Formula; Case; Theory; Mean bond length from Cu to the ligand's phosphoryl O [Å]; Mean bond length from Cu to water [Å]; Number of hydrogen bonds donated to the outer waters; Number of hydrogen bonds accepted from the outer waters
[Cu(H₂P₂O₇)(H₂O)₅](aq); "octahedral, doublet, ligand bound by 1 phosphoryl O, protonated at phosphoryl O ×2; ligand, in any protonation state: pyrophosphate"; B3LYP-D4/C-PCM with 12 explicit outer waters; 1.957; 2.190; 9; 6